{"formula": "Al2B2AsBi3", "sg": "C2, #5", "xc": "PBEsol", "formation energy per atom [eV atom⁻¹]": 0.4}